Relaxed structures from a DFT study of Mg on In's site at the In core of the 90° Shockley partial in InP (F-43m)

They can include metastable forms and reference structures, such as a clean host or a free molecule. Learned potentials proposed many of the starting structures, and made any amorphous part.

The defect in the dipole's cell (In287MgP288, net moment 1 μB), relaxed in r2SCAN:
576
Lattice="20.4103 -20.5032 0.021 22.9027 20.5032 -0.0398 0 0 16.707" pbc="T T T"
P 11.419 -10.67 0.021
In 21.092 -9.823 0.004
P 21.137 -7.262 0.004
P 28.302 -7.263 0.002
In 8.951 -6.372 0.012
In 23.547 -6.4 0.003
In 30.702 -6.433 0.025
P 30.782 -3.865 0.01
P 37.694 -3.931 -0.001
P 8.855 -3.817 0.006
P 23.694 -3.837 -0.002
In 18.926 -2.984 0.001
In 26.101 -2.96 -0.008
P 19.341 -0.448 0.008
In 8.185 0.423 0
P 36.879 2.935 -0.007
P 22.066 2.988 -0.006
In 17.37 3.898 -0.004
In 24.483 3.864 -0.01
P 17.437 6.441 0.007
P 24.596 6.419 -0.005
P 31.884 6.359 0.039
In 19.826 7.279 -0.003
In 27.017 7.264 0
In 34.308 7.25 -0.008
P 12.645 9.789 -0.011
P 19.84 9.831 0.004
P 27.052 9.825 -0.006
In 15.038 10.622 0.035
In 22.234 10.691 -0.009
In 29.472 10.681 0.006
P 22.182 13.249 -0.016
P 29.441 13.243 -0.018
In 17.39 14.023 -0.003
In 24.586 14.102 -0.023
In 19.639 17.492 -0.032
P 3.532 -0.445 0.052
In 31.867 3.78 0.113
P 15.006 13.173 0.089
In 14.546 0.581 0.182
In 33.185 -3.089 0.289
P 33.934 -0.616 0.902
In 12.034 0.654 1.38
P 36.007 -0.629 1.742
P 12.743 -3.705 1.94
In 12.671 -6.288 2.035
P 30.051 -0.498 2.007
In 25.383 0.446 1.993
In 40.853 0.449 2.038
P 11.401 3.029 2.018
In 6.774 3.875 2.044
In 13.745 3.937 2.03
In 23.227 17.511 2.047
P 22.849 20.058 2.046
P 17.626 -17.507 2.088
In 20.038 -16.647 2.093
P 19.915 -14.094 2.092
P 27.097 -14.074 2.071
In 15.031 -13.266 2.097
In 22.323 -13.242 2.091
P 15.037 -10.686 2.093
P 22.288 -10.685 2.088
P 29.446 -10.68 2.075
In 31.856 -9.904 2.094
In 10.216 -9.767 2.114
In 17.465 -9.824 2.095
In 24.69 -9.824 2.091
P 31.844 -7.362 2.094
P 17.518 -7.258 2.1
P 24.722 -7.268 2.088
P 10.233 -7.181 2.098
In 19.945 -6.405 2.094
In 27.121 -6.423 2.087
P 27.227 -3.863 2.077
P 5.22 -3.822 2.099
P 20.098 -3.844 2.099
In 36.515 -3.143 2.103
In 22.522 -2.968 2.082
In 29.623 -3.041 2.095
In 7.646 -2.935 2.129
In 15.274 -2.931 2.063
P 15.858 -0.439 2.143
P 22.941 -0.427 2.061
In 4.775 0.437 2.111
In 18.242 0.427 2.124
P 4.396 2.979 2.063
P 18.494 2.981 2.089
P 25.706 2.993 2.064
In 35.545 3.72 2.079
In 28.161 3.824 2.073
In 20.888 3.851 2.087
P 35.509 6.317 2.068
P 21 6.408 2.088
P 28.242 6.391 2.082
P 13.831 6.474 2.088
In 30.676 7.238 2.131
In 9.087 7.276 2.065
In 16.232 7.257 2.095
In 23.399 7.277 2.085
P 16.244 9.805 2.117
P 23.434 9.837 2.082
P 30.706 9.819 2.095
In 18.632 10.659 2.094
In 25.844 10.694 2.081
P 18.586 13.213 2.095
P 25.81 13.256 2.07
In 20.971 14.084 2.076
In 28.226 14.12 2.072
P 20.84 16.641 2.057
In 34.224 -6.543 2.224
P 7.237 -0.394 2.212
P 33.034 2.884 2.251
P 34.167 -4.002 2.41
In 32.353 0.415 2.651
P 12.164 -0.378 3.836
In 28.829 0.427 4.039
In 37.087 0.427 3.991
In 11.614 -2.875 4.094
P 26.444 -0.438 4.131
P 39.568 -0.437 4.055
In 1.147 0.437 4.149
P 14.893 2.988 4.119
P 36.851 2.97 4.148
In 39.291 3.839 4.129
Mg 10.307 3.943 4.089
P 10.258 6.441 4.125
P 24.443 16.649 4.14
In 19.64 17.526 4.133
P 21.235 -17.518 4.178
In 23.637 -16.658 4.178
P 16.277 -14.104 4.179
P 23.512 -14.106 4.178
In 25.913 -13.258 4.171
In 18.7 -13.247 4.178
P 11.422 -10.682 4.194
P 18.678 -10.687 4.177
P 25.858 -10.703 4.175
In 28.257 -9.875 4.171
In 13.835 -9.768 4.171
In 21.094 -9.832 4.177
P 21.141 -7.273 4.176
P 28.248 -7.331 4.176
P 13.861 -7.182 4.151
In 30.661 -6.595 4.188
In 16.314 -6.366 4.184
In 23.547 -6.405 4.173
In 9.029 -6.259 4.189
P 30.642 -4.07 4.167
P 37.706 -3.903 4.204
P 16.43 -3.804 4.191
P 23.687 -3.847 4.168
P 9.057 -3.654 4.188
In 3.945 -2.993 4.18
In 18.898 -2.966 4.18
In 26.091 -2.986 4.163
P 3.557 -0.449 4.168
P 19.349 -0.434 4.238
In 14.622 0.431 4.19
In 21.781 0.436 4.179
P 29.356 2.947 4.184
P 22.082 2.987 4.167
P 7.939 3.15 4.15
In 17.29 3.828 4.166
In 24.499 3.856 4.156
P 17.399 6.388 4.182
P 24.613 6.418 4.165
P 31.88 6.35 4.243
In 19.794 7.246 4.174
In 34.31 7.235 4.163
In 12.617 7.287 4.17
In 27.032 7.278 4.166
P 12.646 9.831 4.176
P 19.826 9.803 4.178
P 27.078 9.847 4.164
In 15.05 10.614 4.212
In 22.22 10.675 4.171
In 29.5 10.726 4.174
P 22.176 13.234 4.163
P 29.506 13.308 4.156
In 17.395 14.043 4.189
In 24.577 14.092 4.156
In 8.249 0.667 4.322
In 31.85 3.771 4.333
P 15.029 13.155 4.266
In 32.927 -3.126 4.49
P 32.253 -0.636 5.128
In 10.992 0.681 5.812
P 30.174 -0.631 5.95
P 36.124 -0.502 6.136
In 40.825 0.434 6.144
In 29.584 -3.127 6.24
In 25.355 0.46 6.247
P 11.409 3.126 6.179
In 20.881 3.839 6.249
In 6.771 3.886 6.247
In 13.814 3.86 6.244
In 28.127 3.854 6.245
P 13.828 6.419 6.238
In 9.089 7.273 6.193
P 25.806 13.245 6.242
In 20.973 14.093 6.248
In 28.221 14.105 6.24
P 20.838 16.653 6.224
In 23.226 17.523 6.224
P 22.858 20.073 6.187
P 17.604 -17.517 6.26
In 20.024 -16.66 6.263
P 19.905 -14.104 6.269
P 27.095 -14.066 6.273
In 22.316 -13.252 6.266
In 15.073 -13.222 6.267
P 15.054 -10.656 6.255
P 22.28 -10.693 6.267
P 29.448 -10.679 6.267
In 31.851 -9.88 6.286
In 10.218 -9.772 6.281
In 17.482 -9.815 6.264
In 24.681 -9.833 6.258
P 17.531 -7.256 6.257
P 24.708 -7.277 6.264
P 31.844 -7.337 6.301
P 10.232 -7.185 6.278
In 27.11 -6.45 6.266
In 19.956 -6.405 6.262
In 12.671 -6.301 6.261
P 27.191 -3.895 6.263
P 5.212 -3.841 6.261
P 20.106 -3.849 6.256
P 12.737 -3.713 6.261
In 36.507 -3.051 6.276
In 7.634 -2.951 6.258
In 22.529 -2.977 6.258
In 15.245 -2.908 6.297
P 7.073 -0.439 6.306
P 22.948 -0.438 6.262
In 4.671 0.442 6.267
In 18.09 0.435 6.301
P 4.391 2.989 6.256
P 18.474 2.978 6.255
P 25.688 3.004 6.254
In 35.639 3.843 6.278
P 20.996 6.4 6.259
P 28.232 6.414 6.263
P 35.558 6.404 6.253
In 16.219 7.244 6.272
In 23.399 7.266 6.252
In 30.663 7.264 6.307
P 16.241 9.795 6.299
P 23.434 9.828 6.256
P 30.701 9.837 6.27
In 18.633 10.646 6.267
In 25.845 10.683 6.252
P 18.595 13.199 6.267
In 34.236 -6.532 6.368
P 15.616 -0.366 6.396
P 33.219 2.94 6.432
P 34.191 -3.986 6.487
In 33.844 0.463 6.822
P 10.547 -0.459 8.072
In 29.127 0.435 8.192
In 37.362 0.403 8.168
In 25.902 -13.203 8.339
In 28.278 -9.818 8.347
P 13.894 -7.229 8.326
In 16.336 -6.394 8.348
P 16.482 -3.839 8.341
In 18.929 -2.983 8.349
In 26.101 -2.96 8.344
In 11.28 -2.93 8.264
P 39.749 -0.454 8.275
P 19.347 -0.448 8.335
P 26.64 -0.431 8.261
In 1.134 0.429 8.338
In 21.755 0.441 8.326
P 36.879 2.936 8.345
P 7.936 3.005 8.333
P 22.068 2.989 8.342
P 29.391 2.977 8.312
P 15.011 3.11 8.347
In 10.307 3.91 8.298
In 24.485 3.865 8.34
In 39.294 3.853 8.322
P 24.597 6.42 8.347
P 10.248 6.456 8.306
In 12.652 7.249 8.326
In 34.308 7.25 8.346
P 12.646 9.793 8.341
P 27.053 9.826 8.347
In 22.237 10.694 8.345
P 29.441 13.245 8.338
P 22.186 13.253 8.338
In 17.391 14.024 8.35
In 24.59 14.106 8.332
P 24.461 16.664 8.312
In 19.64 17.493 8.32
P 21.222 -17.522 8.353
In 23.618 -16.656 8.359
P 16.281 -14.091 8.36
P 23.515 -14.098 8.355
In 18.703 -13.238 8.359
P 11.419 -10.67 8.375
P 18.677 -10.677 8.357
P 25.874 -10.653 8.35
In 13.844 -9.8 8.351
In 21.093 -9.824 8.355
P 21.138 -7.263 8.356
P 28.302 -7.261 8.357
In 8.953 -6.378 8.37
In 23.548 -6.4 8.354
In 30.702 -6.433 8.377
P 30.782 -3.864 8.364
P 37.695 -3.93 8.352
P 8.857 -3.821 8.371
P 23.695 -3.838 8.35
In 3.971 -2.979 8.357
P 3.572 -0.436 8.388
In 8.18 0.448 8.418
In 17.382 3.905 8.355
P 17.441 6.447 8.359
P 31.884 6.359 8.392
In 19.831 7.283 8.35
In 27.017 7.265 8.353
P 19.843 9.834 8.358
In 15.039 10.624 8.386
In 29.472 10.681 8.36
P 15.006 13.175 8.442
In 31.866 3.78 8.466
In 33.185 -3.089 8.643
In 14.545 0.602 8.551
P 33.934 -0.616 9.256
In 12.059 0.608 9.824
P 36.008 -0.629 10.095
P 12.758 -3.724 10.286
In 25.383 0.447 10.344
P 17.626 -17.507 10.44
In 20.037 -16.648 10.444
P 19.915 -14.094 10.444
P 27.08 -14.051 10.422
In 22.323 -13.24 10.442
P 15.037 -10.686 10.446
P 22.286 -10.683 10.442
P 29.445 -10.672 10.434
In 31.858 -9.901 10.443
In 17.466 -9.824 10.447
In 24.687 -9.822 10.442
P 31.844 -7.361 10.448
P 24.72 -7.265 10.441
In 19.945 -6.404 10.445
In 27.12 -6.42 10.441
In 12.676 -6.303 10.384
P 27.226 -3.861 10.432
P 20.098 -3.843 10.449
In 22.523 -2.967 10.434
In 29.622 -3.04 10.449
In 15.285 -2.927 10.412
P 30.049 -0.497 10.361
P 22.941 -0.426 10.408
In 40.858 0.448 10.384
P 4.388 2.98 10.424
P 11.425 3.042 10.386
P 18.512 2.983 10.441
P 25.707 2.994 10.416
In 35.545 3.72 10.432
In 28.162 3.824 10.426
In 6.749 3.908 10.392
In 13.787 3.945 10.406
In 20.902 3.855 10.439
P 35.509 6.317 10.422
P 21.005 6.412 10.44
P 28.242 6.392 10.435
P 13.838 6.478 10.438
In 9.065 7.29 10.385
In 16.243 7.262 10.449
In 23.404 7.28 10.439
P 23.437 9.84 10.436
P 30.707 9.819 10.449
In 18.634 10.661 10.448
In 25.847 10.697 10.435
P 18.586 13.215 10.448
P 25.813 13.259 10.424
In 20.972 14.086 10.429
In 28.229 14.124 10.43
P 20.841 16.643 10.409
In 23.228 17.512 10.4
P 22.857 20.06 10.382
In 15.032 -13.266 10.45
In 10.216 -9.767 10.469
P 17.518 -7.257 10.45
P 10.234 -7.181 10.457
P 5.224 -3.819 10.458
In 36.515 -3.143 10.455
In 7.647 -2.919 10.494
P 15.905 -0.441 10.467
In 4.779 0.437 10.481
In 18.278 0.428 10.46
In 30.676 7.238 10.485
P 16.244 9.809 10.47
In 34.225 -6.542 10.577
P 7.228 -0.382 10.606
P 33.034 2.884 10.604
P 34.167 -4.002 10.764
In 32.352 0.415 11.005
P 12.326 -0.425 12.201
In 37.09 0.426 12.343
In 11.645 -2.886 12.443
P 39.572 -0.437 12.403
In 28.826 0.428 12.393
P 21.225 -17.518 12.532
In 23.625 -16.657 12.536
P 16.278 -14.104 12.532
P 23.506 -14.104 12.532
In 18.7 -13.246 12.531
In 25.901 -13.247 12.529
P 11.423 -10.682 12.548
P 18.677 -10.686 12.531
P 25.852 -10.696 12.53
In 28.25 -9.869 12.527
In 13.836 -9.769 12.526
In 21.092 -9.83 12.53
P 21.139 -7.271 12.529
P 28.247 -7.327 12.531
P 13.863 -7.185 12.506
In 30.66 -6.594 12.543
In 16.314 -6.367 12.536
In 23.545 -6.403 12.528
In 9.031 -6.24 12.546
P 30.641 -4.069 12.521
P 16.434 -3.804 12.542
P 23.684 -3.845 12.522
In 3.938 -2.992 12.535
In 18.901 -2.965 12.532
In 26.089 -2.983 12.517
P 3.533 -0.45 12.518
P 26.439 -0.436 12.485
In 1.132 0.435 12.499
In 14.719 0.405 12.546
In 21.791 0.437 12.531
P 29.355 2.948 12.538
P 14.926 2.974 12.477
P 22.089 2.988 12.521
P 36.851 2.97 12.501
P 7.87 3.111 12.496
In 17.313 3.831 12.519
In 39.29 3.839 12.481
In 10.261 3.95 12.473
In 24.505 3.857 12.51
P 17.407 6.39 12.536
P 24.616 6.42 12.519
P 10.252 6.489 12.477
In 19.801 7.248 12.528
In 34.31 7.234 12.517
In 12.652 7.286 12.527
In 27.034 7.28 12.52
P 12.639 9.828 12.531
P 19.827 9.805 12.532
P 27.08 9.849 12.518
In 22.221 10.675 12.525
In 29.502 10.73 12.528
P 22.174 13.234 12.517
P 29.511 13.312 12.511
In 17.393 14.042 12.542
In 24.575 14.091 12.51
P 24.438 16.647 12.493
In 19.639 17.525 12.485
P 37.705 -3.904 12.557
P 9.068 -3.633 12.55
P 19.362 -0.434 12.587
P 31.879 6.35 12.597
In 15.048 10.611 12.567
P 15.026 13.152 12.619
In 8.358 0.596 12.725
In 31.849 3.771 12.687
In 32.927 -3.126 12.843
P 32.252 -0.635 13.482
In 10.847 0.597 13.983
P 30.173 -0.631 14.304
P 36.126 -0.502 14.489
In 40.819 0.433 14.498
P 11.429 3.04 14.523
P 22.849 20.071 14.542
P 17.599 -17.518 14.614
In 20.018 -16.66 14.619
P 19.903 -14.103 14.623
P 27.081 -14.063 14.63
In 22.314 -13.25 14.623
In 15.074 -13.221 14.622
P 15.053 -10.654 14.612
P 22.277 -10.691 14.622
P 29.447 -10.678 14.617
In 31.852 -9.88 14.646
In 10.218 -9.77 14.634
In 17.481 -9.813 14.618
In 24.678 -9.832 14.618
P 17.529 -7.254 14.612
P 24.706 -7.276 14.619
P 10.233 -7.183 14.63
In 19.954 -6.403 14.617
In 27.108 -6.448 14.621
In 12.673 -6.301 14.617
P 27.189 -3.893 14.616
P 5.203 -3.848 14.612
P 20.103 -3.847 14.613
P 12.744 -3.718 14.622
In 29.583 -3.126 14.594
In 36.507 -3.051 14.63
In 22.527 -2.975 14.614
In 7.613 -2.921 14.613
P 6.985 -0.437 14.649
P 22.943 -0.436 14.623
In 4.621 0.429 14.637
In 25.351 0.461 14.604
P 4.38 2.984 14.607
P 18.485 2.977 14.612
P 25.688 3.005 14.611
In 20.889 3.84 14.605
In 35.639 3.843 14.632
In 6.755 3.892 14.614
In 13.821 3.852 14.581
In 28.127 3.855 14.6
P 13.831 6.41 14.597
P 20.999 6.4 14.614
P 28.232 6.414 14.617
P 35.558 6.403 14.607
In 16.224 7.241 14.627
In 9.068 7.277 14.585
In 23.401 7.266 14.606
P 23.433 9.826 14.609
P 30.702 9.838 14.623
In 18.631 10.644 14.62
In 25.843 10.68 14.605
P 18.592 13.197 14.62
P 25.803 13.24 14.595
In 20.97 14.091 14.602
In 28.217 14.102 14.592
P 20.833 16.651 14.578
In 23.221 17.521 14.578
P 31.844 -7.338 14.655
In 34.235 -6.532 14.723
In 15.251 -2.916 14.652
In 18.123 0.433 14.661
In 30.663 7.264 14.66
P 16.239 9.792 14.653
P 34.191 -3.987 14.84
P 15.666 -0.382 14.764
P 33.219 2.939 14.785
In 33.846 0.463 15.175
P 10.56 -0.447 16.345
In 29.126 0.435 16.547
In 37.362 0.403 16.523
In 11.273 -2.903 16.61
P 39.749 -0.454 16.633
P 26.639 -0.431 16.616
In 10.314 3.893 16.638
P 21.218 -17.521 16.708
In 23.615 -16.656 16.712
P 16.281 -14.091 16.715
P 23.514 -14.098 16.711
In 18.703 -13.238 16.714
In 25.904 -13.21 16.713
P 18.676 -10.677 16.712
P 25.874 -10.658 16.706
In 13.843 -9.796 16.707
In 28.277 -9.82 16.704
P 13.892 -7.225 16.686
In 16.335 -6.394 16.706
P 16.481 -3.84 16.703
In 3.963 -2.982 16.706
In 1.107 0.429 16.704
In 21.75 0.441 16.692
P 7.941 2.988 16.67
P 29.391 2.977 16.666
P 15.001 3.096 16.692
In 39.293 3.853 16.677
P 10.248 6.442 16.663
In 12.649 7.244 16.686
P 24.454 16.659 16.665
